First-principles data

CuSiO3·H2O (space group R-3); optB86b-vdW; formation energy -1.60 eV atom⁻¹ [observed: formation enthalpy = -324.8 kcal/mol for CuSiO3(H2O) (dioptase)]
calcium acetylide (CaC2) (space group I4/mmm); HSEsol; formation energy 0.02 eV atom⁻¹ [observed: formation enthalpy = -59.8 kJ/mol (C11, 298 K)]
wadeite-type potassium tetrasilicate; MS2; formation energy -2.68 eV atom⁻¹ [observed: K2Si4O9 (phase not stated): formation enthalpy = -1035 kcal/mol (298 K, crystalline, from the elements)]
barringerite (diiron phosphide); rev-vdW-DF2; formation energy -0.47 eV atom⁻¹ [observed: formation enthalpy = -161 kJ/mol (298 K)]
HgCr2Se4 (space group Fd-3m); revPBE; formation energy -0.41 eV atom⁻¹
BiGeRbS4 (space group P2_1/c); PBE0; formation energy -0.71 eV atom⁻¹
AuHf2 (space group I4/mmm); optB86b-vdW; formation energy -0.46 eV atom⁻¹
rock-salt TaC (space group Fm-3m); RPBE; formation energy -0.55 eV atom⁻¹ [observed: formation enthalpy = -0.7442 eV/atom (298 K)]